Simulation summary

1. triclinic Mo3ReS6Te2 [P1, No. 1], substitutional As impurity at the S site (site 6 of 6), 1 of 12 replaced: vdW-DF-cx (remark: doubtful: it includes the strain energy of another functional's geometry) substitutional energy 1.0 eV
2. orthorhombic GaAl3N3P [Amm2, No. 38], neutral Al on the Ga site, 64-atom cell, chemical potentials of the pure elements: r2SCAN defect formation enthalpy ΔHf -1.2 eV